First-principles data

DFT (PBEsol) run on L12 Ni3Ga finished: ρ_calc = 9.287 g/cm³, mean nearest-neighbour distance = 2.495 Å, lattice parameter along the a axis = 3.529 Å, average of the 12 shortest interatomic distances from the Ga site = 2.495 Å [expt.: a = 3.576 Å (Cu3Au type)]
PET-MAD-S 1.6+D3(BJ) (machine-learned potential) run on In3GaSe2S2 (space group P3m1), +1.5% biaxial strain in the (0001) plane finished: ΔE vs. the undeformed cell = 3.533 meV/atom, avg. in-plane stress (+ = tension) = 1.370 GPa
DFT (PBEsol) run on TiSnS4, atomically thin sheet, in the ZrSnS4 lattice finished: electron affinity (EA) = 6.36 eV
DFT (PBE) run on MgZnO2 (space group P3m1) finished: Hill-averaged shear modulus GH = 42.27 GPa, Young's modulus E in the Hill approximation = 113.6 GPa, energy difference ΔE with respect to the R3m phase = -22.04 meV/atom
r2SCAN meta-GGA run on MgP2SnS6, atomically thin sheet, isotropic in-plane strain of +0.8% finished: mean nearest-neighbour distance = 2.186 Å, distance between the outermost atomic planes = 3.335 Å, shortest S–X distance (X in the first shell) = 2.032 Å, distance from S to its farthest first-shell neighbor = 2.032 Å
DFT (PBEsol) run on MnPtNi6 (space group Fm-3m) finished: magnetization M = 0.91 Bohr magnetons per atom
DFT (PBEsol) run on B2 PdMn (remark: not the ground state) finished: magnetization M = 2.19 Bohr magnetons per atom
GFN1-xTB (tight binding) run on TiMo2NbS8 (space group P3m1), +2% biaxial strain parallel to (0001) finished: DOS near EF (about ±0.4 eV) = 0.465 states/eV per atom, ΔE vs. the undeformed cell = 7.497 meV/atom, avg. in-plane stress (+ = tension) = 3.225 GPa